DFT results

Stillinger-Weber (force field) predicts that CdHg3Se2Te2 in R3m has a Voigt–Reuss–Hill shear modulus of 18.04 GPa, an isotropic Young's modulus in the Voigt–Reuss–Hill (VRH) scheme of 47.93 GPa, a c11 of 72.34 GPa, a c12 of 34.21 GPa, a c13 of 32.52 GPa and a c33 of 76.71 GPa.
HSE06 gives In2Al2PAs3 in Cmm2 a Voigt–Reuss–Hill shear modulus of 38.12 GPa, an isotropic Young's modulus in the Voigt–Reuss–Hill (VRH) scheme of 96.86 GPa, a ν_H of 0.270, an empirical Vickers hardness estimate of 5.756 GPa, a longitudinal wave speed c_L in a polycrystal of 5.176 km/s and a transverse sound velocity v_t of the polycrystalline aggregate of 2.904 km/s.
PET-OMat-S (machine-learned potential) gives Ca3Au6Si5Ge in Fmm2 a Voigt–Reuss–Hill shear modulus of 24.92 GPa, an isotropic Young's modulus in the Voigt–Reuss–Hill (VRH) scheme of 68.22 GPa, a highest Γ-point phonon frequency of the simulation cell of 427.4 cm^-1, an alloy formation enthalpy from the I4/mmm parent compounds CaAu2Ge2 and CaAu2Si2 of -0.275 meV atom⁻¹, a ν_H of 0.368 and a longitudinal wave speed c_L in a polycrystal of 3.747 km/s.
MACE-MPA-0 (machine-learned potential) gives Ca3EuGe2As4 in Cm a Voigt–Reuss–Hill shear modulus of 21.79 GPa, an isotropic Young's modulus in the Voigt–Reuss–Hill (VRH) scheme of 56.52 GPa, a highest Γ-point phonon frequency of the simulation cell of 207.1 cm^-1, an alloy formation enthalpy from the Cmc21 parent compounds Ca2GeAs2 and Eu2GeAs2 of -0.472 meV atom⁻¹, a ν_H of 0.297 and a longitudinal wave speed c_L in a polycrystal of 3.978 km/s.
PET-OMAD-S (machine-learned potential) gives the beryllium silver chloride BeAg2Cl4 in I-42m a Voigt–Reuss–Hill shear modulus of 3.09 GPa, an isotropic Young's modulus in the Voigt–Reuss–Hill (VRH) scheme of 8.81 GPa, a c11 of 21.56 GPa, a c12 of 16.97 GPa, a c13 of 22.30 GPa and a c33 of 31.21 GPa.
PET-MAD-S 1.6 (machine-learned potential) predicts that Sc5CuSe8 in F-43m has a Voigt–Reuss–Hill shear modulus of 21.86 GPa, an isotropic Young's modulus in the Voigt–Reuss–Hill (VRH) scheme of 58.79 GPa, a c11 of 82.82 GPa, a c12 of 53.34 GPa, a c44 of 28.46 GPa and a highest Γ-point phonon frequency of the simulation cell of 290.7 cm^-1.
PET-OMat-S (machine-learned potential) gives Ta5Mo in P4/mmm a Voigt–Reuss–Hill shear modulus of 42.34 GPa, an isotropic Young's modulus in the Voigt–Reuss–Hill (VRH) scheme of 118.5 GPa, a c11 of 263.5 GPa, a c12 of 168.1 GPa, a c13 of 162.1 GPa and a c33 of 255.2 GPa.
HSE06 gives Cs2AlH3F2 in Amm2 a Voigt–Reuss–Hill shear modulus of 13.36 GPa, an isotropic Young's modulus in the Voigt–Reuss–Hill (VRH) scheme of 33.69 GPa, an alloy formation enthalpy from the P4/mmm parent compounds Cs2AlF5 and Cs2AlH5 of 20.80 meV atom⁻¹, a ν_H of 0.261, a longitudinal wave speed c_L in a polycrystal of 3.510 km/s and a transverse sound velocity v_t of the polycrystalline aggregate of 1.997 km/s.
PET-OMAD-S (machine-learned potential) gives Hg6TeSSe4 in Cm a Voigt–Reuss–Hill shear modulus of 12.99 GPa, an isotropic Young's modulus in the Voigt–Reuss–Hill (VRH) scheme of 35.80 GPa, a highest Γ-point phonon frequency of the simulation cell of 243.2 cm^-1, an alloy formation enthalpy from the Cmc21 parent compounds Hg3SSe2 and Hg3TeSe2 of 4.614 meV atom⁻¹, a ν_H of 0.378 and a longitudinal wave speed c_L in a polycrystal of 2.878 km/s.
MACE-MPA-0 (machine-learned potential) predicts that intermetallic TaW4Mo in P21/m has a Voigt–Reuss–Hill shear modulus of 135.2 GPa, an isotropic Young's modulus in the Voigt–Reuss–Hill (VRH) scheme of 358.4 GPa, a ν_H of 0.325, a longitudinal wave speed c_L in a polycrystal of 5.515 km/s, a transverse sound velocity v_t of the polycrystalline aggregate of 2.806 km/s and an elastic Debye temperature θ_D of 369.1 K.
PBEsol gives BaAsP2 in P-1 a Voigt–Reuss–Hill shear modulus of 24.17 GPa, an isotropic Young's modulus in the Voigt–Reuss–Hill (VRH) scheme of 61.45 GPa, a highest Γ-point phonon frequency of the simulation cell of 431.1 cm^-1, an alloy formation enthalpy from the C2/m parent compounds BaP3 and BaAs3 of 11.86 meV atom⁻¹, a ν_H of 0.271 and a longitudinal wave speed c_L in a polycrystal of 4.096 km/s.
MACE-MPA-0 (machine-learned potential) predicts that intermetallic Co2NiCu2 in I4mm has a Voigt–Reuss–Hill shear modulus of 79.08 GPa, an isotropic Young's modulus in the Voigt–Reuss–Hill (VRH) scheme of 205.9 GPa, a c11 of 298.5 GPa, a c12 of 80.09 GPa, a c13 of 135.4 GPa and a c33 of 260.1 GPa.
MACE-MPA-0 (machine-learned potential) gives yttrium niobate in P2/c a Voigt–Reuss–Hill shear modulus of 59.61 GPa, an isotropic Young's modulus in the Voigt–Reuss–Hill (VRH) scheme of 156.9 GPa, a ν_H of 0.316, a longitudinal wave speed c_L in a polycrystal of 6.445 km/s, a transverse sound velocity v_t of the polycrystalline aggregate of 3.340 km/s and an elastic Debye temperature θ_D of 476.7 K.
MEAM (force field) predicts that intermetallic Pt5Al in P4/mmm has a Voigt–Reuss–Hill shear modulus of 66.41 GPa, an isotropic Young's modulus in the Voigt–Reuss–Hill (VRH) scheme of 184.0 GPa, a c11 of 355.4 GPa, a c12 of 205.9 GPa, a c13 of 237.8 GPa and a c33 of 343.0 GPa.
PET-OMat-S (machine-learned potential) gives Ga4Al2PSb5 in R3 a Voigt–Reuss–Hill shear modulus of 29.50 GPa, an isotropic Young's modulus in the Voigt–Reuss–Hill (VRH) scheme of 73.39 GPa, a c11 of 90.00 GPa, a c12 of 31.72 GPa, a c13 of 20.56 GPa and a c33 of 104.4 GPa.
MACE-MPA-0 (machine-learned potential) gives LaFe2PN in Cmcm a Voigt–Reuss–Hill shear modulus of 62.45 GPa, an isotropic Young's modulus in the Voigt–Reuss–Hill (VRH) scheme of 159.0 GPa, a ν_H of 0.273, a longitudinal wave speed c_L in a polycrystal of 5.210 km/s, a transverse sound velocity v_t of the polycrystalline aggregate of 2.910 km/s and an elastic Debye temperature θ_D of 407.0 K.